| Crystal | Space group | Functional | Formation energy [eV atom⁻¹] | expt. |
|---|---|---|---|---|
| lanthanum tungsten nitride | C2/m | r2SCAN meta-GGA | -1.12 | - |
| tungsten carbide | P63/mmc | r2SCAN meta-GGA | 0.06 | WC (P-6m2): formation enthalpy = -38 kJ/mol (298 K) |